ωB97M-V//r²SCAN+rVV10 predicts that the reaction O-H* + Ru(EtCp)2 → O-Ru(EtCp)* + EtCpH (Ru(EtCp)2 = bis(ethylcyclopentadienyl)ruthenium) at a full inhibitor layer of butanoic acid (bound by nPrCOOH + OH* → C4H7O2* + H2O; 3.4 per nm²), less one molecule per cell, on non-crystalline SiO2 with 4.1 surface OH groups per square nanometer (slab cell with a surface area of 1.45 nm²) (remark: not checked against measurements; one patch of a glass that a learned potential made; the slab has a lower form) has a reaction energy (from the separated reactants to the adsorbed products) of 0.51 eV.
optB88-vdW//r²SCAN+rVV10 gives the reaction Hf(NMe2)4 → C8H23HfN4* + H* (by C-H scission; Hf(NMe2)4 = tetrakis(dimethylamido)hafnium) at a full inhibitor layer of 1,2,4-triazole (bound by triazole → C2H3N3*; 3.8 per nm²), less one molecule per cell, on bare (0001) face of ruthenium (slab cell with a surface area of 1.57 nm²) (remark: not checked against measurements) a reaction energy (from the separated reactants to the adsorbed products) of -1.24 eV.